{"formula": "NH2/OH/NH-terminated a-Si2N2O (1.7, 3.4 and 3.4 groups/nm², respectively)", "case": "etch step (*NH)2(*O)Si(OH) + HF(g) + H2O(g) → (*NH)2(*O)SiF + H2O(g) + H2O(g) (HF replacing OH, with H2O as the proton's relay), at the Si that starts bonded to O at 1.62, O at 1.66, N at 1.70 and N at 1.73 Å, whose 1.62 Å bond breaks, 1.18 nm² cell", "xc": "HSE06-D3(BJ)//r2SCAN+rVV10", "remark": "not checked against measurements; one patch of a glass that a learned potential made; one site of one small amorphous model; the surface is metastable, as it has a lower form", "total adsorption energy of the two co-adsorbed reactants (negative for exothermic adsorption) [eV]": -1.54}
{"formula": "β-Si3N4(0001) with 6.0 NH2 and 6.0 NH per nm²", "case": "etch step (*N)2(*NH)Si(NH2) + HF(g) + H2O(g) → (*N)2(*NH)SiF + H2O(g) + NH3(g) (HF replacing NH2, with H2O as the proton's relay), 1.50 nm² cell", "xc": "rev-vdW-DF2//r2SCAN+rVV10", "remark": "not checked against measurements", "total adsorption energy of both molecules before reaction, negative if bound [eV]": -1.36, "ΔE (separated reactants → separated products) [eV]": -0.95, "energy change from the separated reactants to the products as adsorbed, desorption not included [eV]": -1.75, "energy change on desorption of both gaseous products [eV]": 0.81}
{"formula": "AlN(10-10) with each topmost Al capped by one NH2 and each topmost N by one H", "case": "etch step *Al + *NH2 + HF(g) + NH3(g) → *Al-F + NH3(g) + NH3(g) (HF turning NH2 into NH3, with NH3 as the proton's relay), 0.93 nm² cell", "xc": "rev-vdW-DF2//r2SCAN+rVV10", "remark": "not checked against measurements", "total adsorption energy of the two co-adsorbed reactants (negative for exothermic adsorption) [eV]": -1.11, "ΔE_rxn with reactants and products at infinite separation [eV]": -1.37, "energy of reaction from infinitely separated reactants to surface-bound products prior to desorption [eV]": -1.33}
{"formula": "α-cristobalite SiO2(101) with a single-silanol density of 4.9 nm⁻²", "case": "reaction O-H* + Si(OMe)4 + MeNH2 → O-Si(OMe)3* + MeOH + MeNH2 (first ligand exchange), 1.63 nm² cell", "xc": "rev-vdW-DF2//r2SCAN+rVV10", "remark": "not checked against measurements", "E_coads of both molecules prior to reaction, negative for binding [eV]": -1.76, "reaction energy with reactants and products at infinite separation [eV]": -0.66, "reaction energy from separated reactants to separated products at the most favorable site found [eV]": -0.80, "net energy change for adsorption plus surface reaction, starting from separated reactants and excluding product desorption [eV]": -2.15, "joint desorption energy of the two gaseous products [eV]": 1.48}